InAlO3 in R3m, -3.6% biaxial strain in the (11-20) plane
functional: WC
calculated smallest direct gap: 2.612 eV

KCaAs in P4/nmm
functional: GW (G0W0 from PBEsol)
calculated smallest direct gap: 2.335 eV

Ba4N2FBr in #166
functional: PBEsol0
calculated smallest direct gap: 2.506 eV
shear modulus (Hill average): 23.03 GPa
Young's modulus (Hill average): 59.87 GPa
elastic constant C11: 82.29 GPa
elastic constant C12: 34.86 GPa
elastic constant C13: 33.64 GPa

BiAsSe3 in #160, under an applied pressure of 2 GPa
functional: HSE06+D3(BJ)
calculated smallest direct gap: 0.425 eV